Crystal	Space group	Case	Method	Remark	Result
Li2B10H10 (lithium closo-decaborate)	P6_422, hexagonal	-	r²SCAN	-	vibrational contribution to the free energy at 50 K 180 meV per atom; vibrational contribution to the free energy at 100 K 179 meV per atom; vibrational contribution to the free energy at 200 K 176 meV per atom; vibrational contribution to the free energy at 298 K 169 meV per atom; vibrational contribution to the free energy at 600 K 130 meV per atom; vibrational contribution to the free energy at 1000 K 37 meV per atom
Cs2NaMnF6	C2/m, monoclinic	temperature: 300 K	r2SCAN+U	-	upper cut-off frequency enclosing 50% of the integrated spectral thermal conductivity κ(ω) 36 cm-1; upper cut-off frequency enclosing 90% of the integrated spectral thermal conductivity κ(ω) 102 cm-1
Ag7AlF12	P-1, triclinic	-	r2SCAN and HSE06	-	high-frequency dielectric constant 4.63; phonon contribution to the static permittivity 8.29; refractive index 2.15; optical anisotropy Δn 0.802; reflectance R (hν < Eg) 0.133; clamped-ion polarisability 35.5 Å³ per formula unit
Ag2CdSnSe2S2	Fmm2, orthorhombic	-	HSE06 with spin–orbit coupling	-	a-axis Seebeck coefficient αa (undoped, T = 600 K) -145 uV/K; a-axis Seebeck coefficient αa (undoped, T = 900 K) -98 uV/K; Sb (undoped, 600 K) -782 uV/K; Sb (undoped, 900 K) -520 uV/K; intrinsic Seebeck coefficient along the c axis at 600 K -612 uV/K; intrinsic Seebeck coefficient along the c axis at 900 K -430 uV/K
SrCaSb	I4/mmm, tetragonal	-	r2SCAN with spin–orbit coupling	The undoped crystal's own electrons and holes change the coefficient by 10 μV/K or more up to 10¹⁸ per cm³ at 300 K, up to 10²⁰ at 600 K and up to 10²¹ at 900 K, and the second set's often at heavier doping and lower temperature too. Those values, of which some even have their sign reversed, hang on the gap, and on giving electrons and holes the same relaxation time. r2SCAN usually makes a gap too narrow. HSE06 gives these bands a gap of 0.59 eV	intrinsic σ/τ at 300 K 0.013 ×10¹⁸ per Ω m s; intrinsic σ/τ at 600 K 0.72 ×10¹⁸ per Ω m s; intrinsic σ/τ at 900 K 3.2 ×10¹⁸ per Ω m s
Ca4BiAsO	I4mm, tetragonal	-	HSE06 with spin–orbit coupling	-	undoped Seebeck coefficient at 600 K -30 uV/K; undoped Seebeck coefficient at 900 K -38 uV/K
Cu2SnS3 (dicopper tin trisulfide)	Cmc2_1, orthorhombic	-	r²SCAN	-	average on-site harmonic force constant for copper 60 N/m; average on-site harmonic force constant for tin 188 N/m; average on-site harmonic force constant for sulfur 136 N/m
(NH4)2SnF6	P-3m1, trigonal	-	r2SCAN+rVV10	has imaginary modes	softest phonon mode frequency (negative if unstable) -128 cm-1; phonon cut-off frequency ν_max 3481 cm-1; frequency of the uppermost LO branch as q → 0 3481 cm-1